Formula & Space group & Case & Functional & Remark & Result \\
\hline
Zr2Cr4Si5 & Ibam, no. 72 & neutral chromium vacancy, site 8g at 0 0.31 0.25, Cr-rich & DFT (r2SCAN) & - & energy of formation 1.7 eV \\
MnSi2 & P4/mmm & (101) surface, ending in Si over Mn & DFT (r2SCAN) & - & atom-projected moment m of the Mn atoms closest to the surface 1.50 μ_B \\
BaZn2Al2 & I4/mmm, no. 139 & (112) surface plane, top layer Zn, then BaAl2 & DFT (r2SCAN) & - & outward relaxation of surface Zn atoms relative to the slab center -0.35 Å \\
ScNbCo2Bi2 & Pmn21, no. 31 & (001) surface plane, top layer Co, then ScBi, from the bulk band edges & hybrid DFT (HSE06) & - & electron affinity χ 3.0 eV \\
BiSb3Te6 & R-3m, no. 166 & lead-on-bismuth substitution, in the growth that favours it most & r²SCAN+rVV10 with HSE06 band edges & - & defect formation energy E^f for a mid-gap Fermi level -0.12 eV \\
Y2Fe2B2C & C2/m, no. 12 & (20-1) surface plane, top layer B, then Fe & DFT (r2SCAN) & - & atom-projected moment m of the Fe atoms closest to the surface 1.44 μ_B \\
K3Cd2SbO6 & C2/m & In on Cd's site, in the growth that favours it most & r²SCAN with HSE06 band edges & further charges may be stable & formation energy at the VBM for charge state +1 -2.43 eV; formation energy at the VBM for charge state 0 0.85 eV \\
Pd7P3 & R-3 & (10-11) surface, ending in Pd over P & DFT (r2SCAN) & - & mean of the two principal surface stresses (tension positive) 0.8 N/m \\
Ca5SeS4 & C2/m, no. 12 & nitrogen-on-sulfur substitution, site 4i at 0.2 0 0.3 & r²SCAN with HSE06 band edges & - & number of unpaired electrons in the +2 charge state 1; number of unpaired electrons in the 0 charge state 1; number of unpaired electrons in the -1 charge state 0.00 \\
inverse perovskite Sr3SnO & - & lanthanum-on-strontium substitution, in the growth that favours it most & r²SCAN+rVV10 with HSE06 band edges & - & defect formation energy E^f for a mid-gap Fermi level 0.03 eV \\
TaCo2B & P21/c, no. 14 & (010) surface plane, top layer 2 Co, then TaB & DFT (r2SCAN) & - & γ_surf 3.4 J m-2 \\
Co2V2O5(SeO3)2 & P21/m, no. 11 & (102) surface plane, top layer O, then O, 3 O, O4Se, Co2V2O2 and Se & r²SCAN+U & - & outward relaxation of surface O atoms relative to the slab center -0.57 Å \\